Relaxed structures from a DFT study of interstitial V at the perfect screw dislocation in Si (Fd-3m)

They can include metastable forms and reference structures, such as a clean host or a free molecule. Learned potentials proposed many of the starting structures, and made any amorphous part.

The defect in the dipole's cell (Si576V, charge +2, net moment 3 μB), relaxed in r2SCAN:
577
Lattice="20.3435 -18.8596 1.9249 19.8426 18.8596 -1.9245 0 0 15.3992" pbc="T T T"
Si 28.894 9.822 -0.964
Si 13.293 8.96 -0.656
Si 26.66 9.086 -0.742
Si 24.427 5.977 -0.571
Si 13.285 6.604 -0.611
Si 24.414 13.013 -0.575
Si 17.766 5.879 -0.463
Si 19.983 6.688 -0.465
Si 19.978 9.044 -0.49
Si 15.511 9.77 -0.531
Si 22.197 9.852 -0.543
Si 15.511 12.128 -0.484
Si 22.192 12.209 -0.48
Si 17.728 12.934 -0.425
Si 17.788 3.525 -0.342
Si 17.709 15.29 -0.291
Si 19.917 16.108 -0.281
Si 39.059 0.39 0.022
Si 19.852 18.459 -0.035
Si 5.597 0.443 0.082
Si 28.75 0.542 0.234
Si 13.498 -2.813 0.335
Si 5.487 2.787 0.36
Si 34.527 3.474 0.391
Si 26.516 -2.519 0.488
Si 32.307 2.655 0.509
Si 11.315 -3.701 0.63
Si 7.72 3.505 0.611
Si 11.306 -6.019 0.707
Si 7.717 5.878 0.712
Si 30.023 6.682 0.837
Si 30.025 9.039 0.913
Si 29.129 -8.986 1.004
Si 9.055 -6.68 1.037
Si 29.122 -6.589 1.011
Si 9.944 8.991 1.011
Si 9.936 6.632 1.067
Si 27.759 3.707 1.217
Si 27.772 6.023 1.154
Si 12.174 9.748 1.231
Si 25.549 9.857 1.233
Si 31.364 -5.899 1.27
Si 12.205 2.674 1.349
Si 25.546 12.221 1.3
Si 31.283 -3.535 1.406
Si 6.763 -2.661 1.376
Si 25.53 2.929 1.446
Si 14.414 5.84 1.356
Si 16.635 6.645 1.44
Si 23.319 6.728 1.382
Si 16.632 9.001 1.407
Si 23.319 9.082 1.367
Si 18.851 9.809 1.438
Si 14.397 12.911 1.435
Si 4.545 -3.483 1.503
Si 14.425 3.483 1.486
Si 21.103 5.918 1.468
Si 18.844 12.164 1.492
Si 21.06 12.972 1.471
Si 33.535 -2.795 1.613
Si 10.282 -0.55 1.594
Si 18.909 2.745 1.616
Si 21.118 3.562 1.577
Si 21.03 15.325 1.615
Si 25.396 0.616 1.697
Si 33.464 -0.448 1.844
Si 23.284 -0.34 1.812
Si 16.772 -0.429 1.932
Si 12.403 0.35 1.871
Si 2.198 0.418 1.911
Si 18.976 0.396 1.866
Si 35.695 0.363 1.931
Si 6.675 -0.338 2.029
Si 21.138 -3.549 2.116
Si 16.813 -2.781 2.149
Si 23.291 -2.7 2.058
Si 19.158 -16.118 2.185
Si 21.37 -15.303 2.204
Si 21.349 -12.948 2.331
Si 19.069 -6.708 2.316
Si 21.282 -5.896 2.319
Si 14.606 -3.589 2.269
Si 35.655 2.707 2.269
Si 4.361 3.571 2.286
Si 16.881 -12.221 2.369
Si 23.569 -12.147 2.41
Si 16.869 -9.864 2.414
Si 23.572 -9.788 2.437
Si 19.089 -9.062 2.37
Si 14.628 -5.943 2.404
Si 14.658 -13.024 2.459
Si 25.819 -6.629 2.528
Si 10.151 -2.773 2.499
Si 31.166 3.485 2.55
Si 12.416 -9.086 2.614
Si 25.798 -8.99 2.588
Si 12.414 -6.739 2.62
Si 8.814 2.865 2.659
Si 31.156 5.851 2.687
Si 28.842 0.548 2.752
Si 8.71 0.56 2.93
Si 28.896 9.835 2.894
Si 7.935 -5.863 3.031
Si 28.056 -5.924 3.014
Si 26.577 -2.518 2.952
Si 28.918 2.858 3.047
Si 11.067 5.836 3.065
Si 26.669 6.728 3.141
Si 26.666 9.085 3.138
Si 32.529 -6.76 3.174
Si 7.944 -3.495 3.151
Si 11.064 3.473 3.186
Si 13.29 6.624 3.246
Si 13.291 8.984 3.201
Si 24.436 5.976 3.313
Si 15.513 9.777 3.321
Si 22.192 9.847 3.311
Si 24.409 13.004 3.265
Si 24.436 3.628 3.401
Si 17.757 5.873 3.386
Si 19.975 6.683 3.386
Si 19.973 9.04 3.36
Si 15.512 12.133 3.368
Si 22.188 12.203 3.37
Si 17.726 12.943 3.429
Si 34.733 -3.592 3.49
Si 30.397 -2.804 3.501
Si 3.395 -2.715 3.486
Si 26.706 -0.213 3.455
Si 15.56 2.699 3.466
Si 22.238 2.792 3.524
Si 17.775 3.517 3.507
Si 36.941 -2.78 3.573
Si 17.702 15.299 3.566
Si 19.91 16.113 3.576
Si 22.283 0.437 3.75
Si 3.24 -0.376 3.825
Si 20.09 -0.39 3.822
Si 36.879 -0.427 3.8
Si 15.598 0.357 3.809
Si 39.085 0.389 3.844
Si 19.833 18.462 3.84
Si 28.28 -3.714 3.923
Si 24.572 -3.533 3.891
Si 13.374 -0.46 3.918
Si 5.405 0.436 3.9
Si 32.5 0.363 3.893
Si 20.112 -2.742 4.04
Si 22.494 -16.093 4.102
Si 18.032 -15.343 4.142
Si 17.914 -3.572 4.098
Si 17.963 -5.926 4.236
Si 13.482 -2.803 4.19
Si 30.381 -0.539 4.197
Si 5.472 2.793 4.213
Si 18.007 -12.986 4.273
Si 24.688 -12.937 4.337
Si 20.229 -12.18 4.264
Si 20.219 -9.823 4.297
Si 22.444 -9.022 4.341
Si 15.747 -6.728 4.318
Si 22.425 -6.662 4.272
Si 34.527 3.494 4.256
Si 13.543 -12.24 4.43
Si 15.756 -9.084 4.355
Si 24.655 -5.866 4.367
Si 11.252 -3.525 4.447
Si 32.305 2.689 4.394
Si 26.913 -12.17 4.517
Si 13.538 -9.887 4.493
Si 26.928 -9.819 4.533
Si 11.265 -5.899 4.545
Si 7.658 3.676 4.501
Si 7.676 5.993 4.584
Si 30.028 6.654 4.679
Si 30.021 9.018 4.757
Si 29.186 -9.179 4.857
Si 29.225 -6.863 4.864
Si 9.05 -6.662 4.897
Si 9.939 6.611 4.942
Si 9.967 8.953 4.91
Si 27.812 5.889 5.015
Si 31.45 -6.061 5.112
Si 27.849 3.508 5.098
Si 12.186 9.741 5.121
Si 25.532 9.879 5.082
Si 6.769 -2.694 5.197
Si 12.211 2.646 5.231
Si 14.412 5.828 5.208
Si 23.311 6.728 5.244
Si 23.312 9.083 5.223
Si 25.53 12.232 5.154
Si 31.606 -3.74 5.259
Si 4.548 -3.499 5.342
Si 25.602 2.831 5.301
Si 14.43 3.467 5.341
Si 21.096 5.917 5.318
Si 16.632 6.642 5.293
Si 16.631 9 5.258
Si 18.851 9.81 5.288
Si 18.847 12.167 5.342
Si 14.412 12.902 5.305
Si 21.065 12.979 5.321
Si 21.112 3.56 5.429
Si 33.728 -2.808 5.475
Si 8.686 0.53 5.451
Si 25.717 0.477 5.548
Si 18.9 2.745 5.462
Si 21.038 15.334 5.465
V 25.948 -2.081 5.706
Si 6.568 -0.371 5.734
Si 16.77 -0.432 5.733
Si 23.474 -0.371 5.668
Si 33.683 -0.444 5.722
Si 18.958 0.394 5.694
Si 2.197 0.418 5.811
Si 35.844 0.373 5.787
Si 23.495 -2.745 5.902
Si 12.294 0.321 5.865
Si 19.167 -16.12 6.028
Si 21.379 -15.313 6.049
Si 21.264 -3.56 5.967
Si 16.806 -2.782 6
Si 14.599 -3.595 6.118
Si 35.685 2.712 6.113
Si 4.358 3.573 6.143
Si 21.354 -12.957 6.178
Si 16.887 -12.209 6.222
Si 19.102 -9.052 6.222
Si 19.082 -6.697 6.171
Si 14.627 -5.948 6.246
Si 21.311 -5.908 6.177
Si 14.665 -13.01 6.321
Si 23.574 -12.16 6.257
Si 16.878 -9.853 6.266
Si 23.568 -9.804 6.282
Si 25.811 -6.675 6.349
Si 12.409 -9.089 6.436
Si 25.799 -9.037 6.422
Si 12.404 -6.732 6.421
Si 28.259 -3.737 6.387
Si 8.821 2.748 6.37
Si 31.141 3.486 6.434
Si 10.155 -2.884 6.492
Si 31.142 5.856 6.549
Si 28.072 -6.05 6.702
Si 30.396 -0.606 6.706
Si 28.892 9.815 6.736
Si 10.262 -0.58 6.774
Si 7.916 -5.859 6.89
Si 11.052 5.819 6.931
Si 26.661 6.724 6.94
Si 7.909 -3.494 7.031
Si 11.032 3.458 7.023
Si 26.658 9.075 6.956
Si 32.545 -6.767 7.085
Si 30.387 -2.914 7.052
Si 28.934 2.758 7.06
Si 24.449 5.921 7.136
Si 13.287 6.594 7.099
Si 13.301 8.947 7.06
Si 24.411 13.016 7.127
Si 17.762 5.881 7.239
Si 19.979 6.69 7.238
Si 19.974 9.047 7.212
Si 15.515 9.766 7.179
Si 22.192 9.858 7.162
Si 15.519 12.122 7.231
Si 22.188 12.214 7.224
Si 3.412 -2.715 7.33
Si 15.574 2.708 7.324
Si 22.247 2.757 7.349
Si 24.462 3.554 7.251
Si 17.732 12.936 7.284
Si 34.782 -3.605 7.393
Si 17.783 3.527 7.36
Si 17.723 15.29 7.436
Si 19.925 16.112 7.434
Si 36.968 -2.779 7.461
Si 20.084 -0.403 7.631
Si 26.718 -0.362 7.638
Si 32.421 0.323 7.598
Si 15.724 0.366 7.646
Si 22.3 0.398 7.575
Si 13.56 -0.451 7.735
Si 3.37 -0.372 7.685
Si 36.883 -0.428 7.704
Si 39.069 0.394 7.721
Si 19.853 18.464 7.669
Si 5.594 0.444 7.783
Si 17.95 -3.569 7.924
Si 24.7 -3.524 7.944
Si 20.175 -2.751 7.885
Si 22.489 -16.089 7.964
Si 18.05 -15.33 7.987
Si 13.486 -2.81 8.038
Si 28.828 0.535 7.989
Si 18.019 -12.977 8.121
Si 20.238 -12.174 8.11
Si 20.228 -9.819 8.147
Si 22.446 -6.662 8.13
Si 17.964 -5.922 8.085
Si 26.956 -2.74 8.116
Si 5.485 2.788 8.062
Si 34.535 3.475 8.094
Si 24.69 -12.932 8.197
Si 15.754 -9.081 8.206
Si 22.453 -9.02 8.19
Si 15.743 -6.724 8.167
Si 24.683 -5.88 8.214
Si 32.317 2.652 8.218
Si 13.531 -12.227 8.284
Si 13.525 -9.863 8.341
Si 11.306 -3.703 8.331
Si 7.717 3.507 8.314
Si 26.906 -12.139 8.415
Si 26.916 -9.79 8.412
Si 11.303 -6.022 8.408
Si 7.713 5.881 8.419
Si 30.02 6.673 8.538
Si 30.023 9.032 8.613
Si 29.166 -9.105 8.696
Si 29.193 -6.759 8.684
Si 9.053 -6.685 8.737
Si 9.931 6.632 8.794
Si 9.938 8.992 8.751
Si 27.764 3.684 8.921
Si 27.768 6.006 8.854
Si 12.172 9.744 8.941
Si 25.548 9.853 8.929
Si 31.395 -5.938 8.959
Si 25.545 12.217 8.997
Si 31.415 -3.564 9.09
Si 6.757 -2.66 9.077
Si 12.201 2.675 9.061
Si 14.414 5.839 9.066
Si 16.633 6.646 9.145
Si 23.326 6.709 9.07
Si 16.632 9.002 9.116
Si 23.321 9.069 9.057
Si 18.849 9.811 9.142
Si 14.39 12.908 9.145
Si 4.54 -3.481 9.206
Si 25.586 2.777 9.176
Si 14.422 3.483 9.19
Si 21.108 5.902 9.156
Si 18.842 12.166 9.2
Si 21.057 12.978 9.175
Si 33.628 -2.807 9.299
Si 10.277 -0.549 9.293
Si 18.911 2.737 9.306
Si 21.125 3.542 9.266
Si 21.031 15.33 9.328
Si 33.492 -0.46 9.546
Si 25.503 0.404 9.479
Si 16.773 -0.432 9.619
Si 23.333 -0.38 9.557
Si 2.199 0.423 9.614
Si 12.397 0.352 9.575
Si 18.981 0.386 9.554
Si 35.713 0.364 9.632
Si 6.672 -0.335 9.73
Si 21.303 -3.547 9.833
Si 16.821 -2.785 9.832
Si 23.525 -2.716 9.824
Si 19.163 -16.115 9.885
Si 21.373 -15.301 9.904
Si 21.351 -12.946 10.031
Si 19.09 -6.7 10.016
Si 21.312 -5.896 10.024
Si 14.609 -3.592 9.956
Si 35.662 2.708 9.972
Si 4.363 3.58 9.988
Si 16.887 -12.217 10.069
Si 23.569 -12.147 10.109
Si 16.877 -9.859 10.114
Si 23.568 -9.789 10.138
Si 19.1 -9.056 10.07
Si 14.628 -5.945 10.102
Si 14.663 -13.021 10.161
Si 25.797 -6.63 10.217
Si 10.143 -2.773 10.197
Si 12.415 -9.09 10.313
Si 25.788 -8.987 10.284
Si 12.414 -6.742 10.318
Si 28.083 -3.523 10.34
Si 31.161 3.485 10.256
Si 8.813 2.869 10.361
Si 31.156 5.851 10.389
Si 28.034 -5.889 10.487
Si 28.803 0.562 10.512
Si 8.708 0.563 10.63
Si 28.894 9.832 10.591
Si 7.933 -5.865 10.729
Si 7.94 -3.496 10.85
Si 28.911 2.872 10.77
Si 11.06 5.851 10.785
Si 26.664 6.722 10.836
Si 26.664 9.079 10.832
Si 32.524 -6.765 10.886
Si 11.06 3.482 10.899
Si 13.283 8.991 10.912
Si 30.274 -2.788 11.001
Si 24.44 5.942 10.988
Si 13.287 6.63 10.953
Si 15.507 9.781 11.028
Si 22.194 9.846 10.999
Si 24.411 13.003 10.963
Si 24.446 3.588 11.083
Si 17.76 5.869 11.082
Si 19.979 6.677 11.075
Si 19.977 9.034 11.054
Si 15.499 12.137 11.079
Si 22.19 12.202 11.064
Si 17.717 12.944 11.135
Si 34.717 -3.597 11.224
Si 3.396 -2.712 11.193
Si 15.562 2.696 11.162
Si 22.237 2.777 11.211
Si 17.776 3.513 11.198
Si 36.927 -2.783 11.295
Si 17.685 15.3 11.284
Si 19.899 16.113 11.287
Si 26.759 -0.341 11.373
Si 3.241 -0.372 11.528
Si 20.08 -0.4 11.504
Si 36.878 -0.429 11.509
Si 15.596 0.354 11.499
Si 22.264 0.428 11.459
Si 39.084 0.389 11.549
Si 19.831 18.463 11.545
Si 13.373 -0.464 11.613
Si 5.406 0.442 11.602
Si 32.503 0.357 11.581
Si 20.133 -2.753 11.708
Si 22.497 -16.087 11.804
Si 18.037 -15.341 11.842
Si 17.929 -3.574 11.765
Si 24.634 -3.491 11.847
Si 17.969 -5.926 11.931
Si 13.479 -2.807 11.877
Si 30.384 -0.554 11.853
Si 5.474 2.801 11.914
Si 18.01 -12.985 11.974
Si 24.69 -12.926 12.039
Si 20.23 -12.178 11.965
Si 20.221 -9.821 12
Si 22.444 -9.017 12.045
Si 15.751 -6.728 12.014
Si 22.437 -6.659 11.982
Si 34.523 3.49 11.955
Si 13.543 -12.24 12.13
Si 15.757 -9.084 12.053
Si 24.658 -5.848 12.085
Si 11.249 -3.526 12.14
Si 26.839 -2.651 12.086
Si 32.301 2.684 12.092
Si 26.912 -12.146 12.218
Si 13.539 -9.887 12.192
Si 26.913 -9.789 12.236
Si 11.263 -5.9 12.242
Si 7.66 3.688 12.2
Si 7.674 6.008 12.281
Si 30.023 6.659 12.378
Si 29.135 -9.031 12.53
Si 29.14 -6.662 12.514
Si 30.02 9.021 12.455
Si 9.049 -6.665 12.595
Si 9.917 6.687 12.633
Si 9.919 9.06 12.596
Si 27.806 5.9 12.715
Si 31.401 -6.025 12.79
Si 27.806 3.528 12.802
Si 12.16 9.778 12.815
Si 25.534 9.879 12.778
Si 31.384 -3.709 12.907
Si 6.773 -2.692 12.897
Si 12.216 2.641 12.928
Si 14.416 5.827 12.906
Si 23.309 6.731 12.915
Si 23.313 9.083 12.906
Si 25.533 12.232 12.851
Si 4.555 -3.5 13.042
Si 25.56 2.839 13.014
Si 14.435 3.465 13.04
Si 21.096 5.918 13.008
Si 16.637 6.638 12.99
Si 16.634 8.997 12.956
Si 18.855 9.805 12.984
Si 18.849 12.163 13.038
Si 14.376 12.919 13.002
Si 21.067 12.975 13.017
Si 33.576 -2.81 13.146
Si 8.69 0.533 13.149
Si 21.104 3.565 13.113
Si 18.897 2.743 13.152
Si 21.044 15.332 13.162
Si 25.625 0.508 13.257
Si 6.571 -0.369 13.433
Si 16.76 -0.435 13.423
Si 23.419 -0.353 13.381
Si 33.657 -0.45 13.423
Si 18.943 0.392 13.377
Si 2.196 0.42 13.513
Si 35.826 0.363 13.489
Si 23.391 -2.704 13.64
Si 12.3 0.317 13.564
Si 19.168 -16.121 13.73
Si 21.208 -3.539 13.668
Si 16.798 -2.785 13.668
Si 21.379 -15.31 13.75
Si 14.595 -3.598 13.801
Si 35.676 2.704 13.812
Si 4.359 3.579 13.844
Si 21.355 -12.955 13.88
Si 16.884 -12.212 13.922
Si 19.096 -9.053 13.923
Si 19.084 -6.699 13.871
Si 14.626 -5.95 13.941
Si 21.301 -5.889 13.876
Si 14.662 -13.013 14.021
Si 23.574 -12.151 13.96
Si 16.875 -9.856 13.966
Si 23.565 -9.795 13.989
Si 12.408 -9.087 14.134
Si 25.79 -9.011 14.135
Si 12.404 -6.731 14.118
Si 25.782 -6.648 14.066
Si 8.824 2.753 14.064
Si 31.125 3.488 14.129
Si 10.161 -2.883 14.191
Si 31.137 5.857 14.245
Si 27.946 -3.467 14.277
Si 27.986 -5.837 14.375
Si 30.356 -0.578 14.372
Si 10.265 -0.579 14.473
Si 7.918 -5.858 14.588
Si 11.05 5.836 14.601
Si 26.656 6.739 14.641
Si 7.916 -3.494 14.729
Si 30.208 -2.87 14.747
Si 28.909 2.772 14.747
Si 11.033 3.47 14.706
Si 32.498 -6.727 14.776
Si 24.415 3.639 14.917
Si 3.417 -2.716 15.028
Si 15.58 2.705 15.023
Si 22.218 2.795 15.05
Si 34.675 -3.588 15.077
Si 36.897 -2.78 15.155
Si 22.235 0.444 15.246
Si 20.04 -0.391 15.329
Si 26.575 -0.24 15.296
Si 32.385 0.328 15.289
Si 15.73 0.363 15.347
Si 13.567 -0.455 15.434
Si 3.373 -0.373 15.384
Si 36.867 -0.429 15.405
Si 17.888 -3.569 15.617
Si 24.436 -3.509 15.611
Si 20.077 -2.744 15.552
Si 22.49 -16.086 15.665
Si 18.043 -15.337 15.687
Si 18.013 -12.984 15.821
Si 20.232 -12.179 15.81
Si 20.219 -9.825 15.848
Si 22.431 -6.665 15.834
Si 17.952 -5.923 15.78
Si 24.693 -12.924 15.898
Si 15.748 -9.083 15.904
Si 22.44 -9.021 15.895
Si 15.736 -6.728 15.866
Si 24.65 -5.85 15.934
Si 13.527 -12.228 15.982
Si 13.521 -9.864 16.04
Si 26.91 -12.128 16.116
Si 26.916 -9.776 16.109
